Ba$_{5}$P$_{2}$Pb (C2/c), no spin / r2SCAN+rVV10 / shear modulus 13 GPa / elastic modulus 33 GPa
LiCeCuP2 (P3m1) / r2SCAN meta-GGA / shear modulus 49 GPa / elastic modulus 123 GPa
NaYHg4O4 (C2/m) / r2SCAN meta-GGA / shear modulus 24 GPa / elastic modulus 63 GPa
GdH$_{3}$Rh$_{2}$ (R$\bar{3}$m) / r2SCAN meta-GGA / shear modulus 30 GPa / elastic modulus 84 GPa
LiNa$_{2}$NbO$_{4}$ (P2$_{1}$) / r2SCAN meta-GGA / shear modulus 17 GPa / elastic modulus 45 GPa
H$_{2}$N$_{2}$Si (I$\bar{4}$2d) / r2SCAN meta-GGA / shear modulus 36 GPa / elastic modulus 86 GPa
IrOsTaZr (Cmcm) / DFT (PBE) / shear modulus 87 GPa / elastic modulus 231 GPa
Rh2BiSb (P21/m), no spin / r2SCAN meta-GGA / shear modulus 48 GPa / elastic modulus 129 GPa